Simulation summary

According to SevenNet-l3i5 (machine-learned potential), Sr6Bi3IBr2 (C2/m) has a formation energy from the elements of -1.38 eV per atom.
At the PBEsol level, V6WMo (Amm2) shows a near-Fermi-level density of states (DOS, window half-width ≈ 0.2 eV) of 1.317 states/eV per atom, a GH of 50.72 GPa, a polycrystalline Young's modulus (Hill) of 141.4 GPa, a ν (Hill average) of 0.394, a polycrystalline longitudinal sound velocity of 5.684 km/s and a vt (polycrystal) of 2.378 km/s.
In experiments on SiO2 (quartz, P3121), the refractive index is 1.553 (at 589.3 nm, 293 K). In experiments on SiO2 (α-quartz, P3121), the exciton binding energy is 0.6 eV (single crystal, approximate, absorption edge minus first exciton peak). At the G0W0+BSE level, β-cristobalite SiO2 (I-42d) shows an exciton binding energy (lowest direct state) of 1.393 eV and a BSE refractive index at 589 nm of 1.502.
At the PET-MAD-S 1.6 (machine-learned potential) level, CuLuSe2 (P3m1) (in the CuGaSe2 lattice) (remark: without LO-TO splitting) shows a maximum zone-center phonon frequency (no LO-TO splitting) of 235 cm-1.
At the r²SCAN+D3(BJ) level, HfZrSn2S8 (Cm) shows a mean interatomic distance between zirconium and its 6 nearest neighbouring atoms of 2.562 angstrom and a mean interatomic distance between hafnium and its 6 nearest neighbouring atoms of 2.543 angstrom.
According to PET-MAD-S 1.6 (machine-learned potential), SrAu2MgSn (I-4m2) has a second-order elastic constant C44 of 25.83 GPa, a ν (Hill average) of 0.356, a polycrystalline longitudinal sound velocity of 3.316 km/s, a vt (polycrystal) of 1.566 km/s and a Debye temperature derived from elastic moduli of 181.7 K.
At the PBEsol level, Ag3SbO4 (R3c) shows a computed VBM–CBM gap of 0.00 eV.
According to rVV10, CdAt2 (P42/nmc) has a directionally averaged hole effective mass (harmonic mean) of 0.319 m_e, a GH of 5.81 GPa, a polycrystalline Young's modulus (Hill) of 15.64 GPa, a second-order elastic constant C11 of 30.93 GPa and a second-order elastic constant C12 of 7.40 GPa.
According to HSE06, CdAlSbTe (R3m) (in the ZnAlSbTe lattice) has a computed VBM–CBM gap of 2.15 eV.
According to PET-MAD-S 1.6 (machine-learned potential), KAg2SbCl6 (R-3) has a mean atomic volume of 30.3 Å^3/atom.
According to PBEsol, Sc3FeO (Pm-3m) (-1.5% biaxial strain in (111), no Poisson relaxation) has a near-Fermi-level density of states (DOS, window half-width ≈ 0.2 eV) of 1.078 states/eV per atom, an electron spin polarization in an energy window around EF of 19.54 %, a maximum site-projected spin moment of 2.066 μB, a strain energy of 5.618 meV atom⁻¹ and a mean in-plane stress (negative in compression) of -4.076 GPa.
According to r²SCAN, Rb3K2AgO2Te (P-4m2) has a mean atomic volume of 32.5 Å^3/atom.